HSE06 run on LaGe (lanthanum monogermanide) [Pnma, no. 62], point defect Ga_Ge, with 12.5% gallium finished: density of states within about 0.4 eV of the Fermi level = 0.630 states/eV per atom